DFT results

compound	space group	theory	density [g cm⁻³]	decomposition energy ΔEd (compound minus competing phases) [meV atom⁻¹]	cohesive energy per atom [eV/atom]	DOS(EF) [per eV per atom]
In2Au2Sr	P4/nmm	r2SCAN meta-GGA	9.44	25	3.30	0.43